tetragonal Li2FeInO4 (#119)
functional: PBE with spin-orbit coupling in second variation
MCA constant K from DFT-PBE: 2.04 MJ/m³
MCA energy per magnetic site calculated with the PBE functional: 1.017 meV
PBE orbital magnetic moment of the most magnetic atom: 0.032 μB

tetragonal SrLaFeO4 (#107)
functional: PBE with spin-orbit coupling in second variation
MCA constant K from DFT-PBE: 0.00 MJ/m³
MCA energy per magnetic site calculated with the PBE functional: 0.002 meV
PBE orbital magnetic moment of the most magnetic atom: 0.027 μB

Ta2Fe3Co (P63/mmc)
functional: PBE with spin-orbit coupling in second variation
MCA constant K from DFT-PBE: 2.17 MJ/m³
MCA energy per magnetic site calculated with the PBE functional: 0.271 meV
PBE orbital magnetic moment of the most magnetic atom: 0.102 μB